DFT results

Compound, Symmetry, System, Theory, E_vac − E_CBM [eV]
monoclinic MgCdZn2Te4, Cm, "(010) surface, 8.8 Å film", DFT-LDA, 3.8